Calculated properties

Crystal & System & Method & Remark & Result \\
\hline
interstitial O impurity at the (1 -4 0)/(-10 -2 7) asymmetric Σ51 boundary, 48.9°, in bcc Mo & MLIP stability rank 36/121 (rank 1 most stable), solute coverage 0.81 atoms/nm² & DFT-r2SCAN & not checked against measurements & segregation energy E_seg, referenced to the lowest-energy site in bulk Mo (negative means segregation is favorable) -1.96 eV \\
amorphous In-Ga-Zn oxide (In:Ga:Zn = 2:1:1) & O atom (bonded to 2 Ga and 2 Zn; 2.93 Å from the defect) at interstitial H (charge +1; as a hydroxyl; nearest metals Zn at 2.3 Å, Zn at 2.3 Å, In at 2.6 Å, Ga at 2.8 Å and In at 3.0 Å) & HSE06 on r²SCAN geometries & such values missed their lab check; a learned potential made the glass & C_Q (e²qQ/h) of ¹⁷O -2.34 MHz \\
amorphous Ta2O5 with 4.7×10¹⁴ OH/cm² & reaction Ru(EtCp)(dmpd) → Ru(EtCp)* + dmpd* (Ru(EtCp)(dmpd) = (2,4-dimethylpentadienyl)(ethylcyclopentadienyl)ruthenium), 1.27 nm² supercell, gas pressure 10 Pa & transition-state theory on rev-vdW-DF2//r²SCAN+rVV10 & this method missed its lab check on sticking probabilities; a lower path may exist; one patch of a glass that a learned potential made; the product can fall back, so it assumes a further step that takes 1 s; the slab has a lower form; with estimated vibrations & log10 of the net turnover frequency in s⁻¹ at 150 °C, neglecting competing reactions -34.0; log10 of the net turnover frequency in s⁻¹ at 250 °C, neglecting competing reactions -30.2; log10 of the net turnover frequency in s⁻¹ at 350 °C, neglecting competing reactions -27.5; log10 of the net turnover frequency in s⁻¹ at 450 °C, neglecting competing reactions -25.6 \\
0.25 ML O(hcp)/Ru(0001)-(2×2) & Cl atom (in ClMoO2; bonded to Mo) of reacted MoO2Cl2 (split into ClMoO2 (on O and Ru) and Cl (on Ru)), surface coverage 0.99 nm⁻² & PBEsol ΔSCF on r²SCAN+rVV10 geometries & its lab check passed, but had no case like this; other products may be lower & Cl 2p3/2 core-electron binding energy (CEBE) from EF on a scale anchored to one measured line 198.40 eV \\
gaseous GeMe(vinyl) & name: methyl(vinyl)germanium & binary-encounter-Bethe (BEB) theory on Hartree-Fock orbitals with an ωB97M-V threshold & not checked against measurements & total ionisation cross section σ_ion for 10 eV electrons 0.509 Å²; total ionisation cross section σ_ion for 12 eV electrons 1.39 Å²; total ionisation cross section σ_ion for 15 eV electrons 2.80 Å²; total ionisation cross section σ_ion for 20 eV electrons 5.45 Å²; total ionisation cross section σ_ion for 30 eV electrons 9.02 Å²; total ionisation cross section σ_ion for 50 eV electrons 11.6 Å² \\
CH3CHC adsorbed on Al-terminated θ-CuAl2(001) & - & rev-vdW-DF2 & - & net QTAIM charge on the adsorbate -1.69 e; ΔΦ upon adsorption (1 adsorbate per 1.46 nm²) -0.21 eV; top harmonic vibrational frequency of the adsorbed species 3003 1/cm \\
unsupported (111) nanosheet comprising 2 cationic layers of m-Hf0.5Zr0.5O2 (P21/c) & alternately stacked Hf and Zr planes, 2 F replacing one O at a coverage of 4 substitution(s) per 49 Å² cell on each face & r²SCAN+rVV10 & not checked against measurements; it may have no barrier to the lower form; only metastable & mean d(M–O_3c) on the lower-E_vac face 2.08 angstrom; mean Bader charge on O atoms coordinated by 3 cations on the lower-vacuum-level face -1.29 e; mean d(M–O_4c) on the lower-E_vac face 2.22 angstrom; mean Bader charge on O atoms coordinated by 4 cations on the lower-vacuum-level face -1.34 e \\
(Zn, Si)-codoped w-Al0.75Sc0.25N with Zn on 8.33% and Si on 8.33% of cation sites & relaxed lattice parameters and positions (zero stress), one Al28Sc12Si4Zn4N48 SQS, no configurational averaging & DFT-PBEsol & - & open-circuit longitudinal sound velocity along the c axis 8.73 km/s \\
α-cristobalite SiO2(101) surface with 4.9 single silanol groups per nm² & band of the O-H stretch of OH bonded to Si (2 modes per cell) at the reacting site before the step Hf-O-H* + ZrCl4 → Hf-O-ZrCl3* + HCl (earlier: HfCl4 binds at O-H and loses Cl as HCl, then H2O replaces the grafted group's Cl with OH, releasing HCl (three times)), 1.6 nm² per periodic cell & r²SCAN+rVV10 & such values missed their lab check in r2SCAN+rVV10 & intensity-weighted harmonic frequency ΣI_iω_i/ΣI_i 3784 1/cm; ν_anh (Morse estimate) 3595 1/cm; harmonic band position after H → D exchange 2756 1/cm \\
GeClI2 + Cl⁺ + 2e⁻ channel in the electron ionization of gas-phase GeCl2I2 & - & CCSD(T)//ωB97X-D3(BJ) & not checked against measurements & thermodynamic threshold (T = 0 K) 16.50 eV \\
clean NiSi(010) surface (indexed in Pnma with b as the shortest axis) & Cl atom (in Cl3Ti; bonded to Ti, and to Ni of the surface) of reacted TiCl4 (split into Cl3Ti (on Ni and Si) and Cl (on Si)), surface coverage 0.89 nm⁻² & RPBE ΔSCF on r²SCAN+rVV10 geometries & not checked against measurements; the thin slab distorts; the surface is metastable, as it has a lower form; other products may be lower & Cl 2p3/2 binding energy shift relative to Cl bonded to Ti in gas-phase TiCl4 (work function of the adsorbate-free surface added) -2.90 eV \\
gas-phase dissociative ionization e⁻ + GaCl(NMe3) → Ga(NMe3)⁺ + Cl + 2 e⁻ & - & r²SCAN-D4//ωB97X-D3(BJ) & not checked against measurements & thermodynamic threshold (T = 0 K) 9.67 eV \\